First-principles data

According to MS2, Rb2In2Te6O16 in P-1 has a formation energy from the elements of -1.3 eV/atom.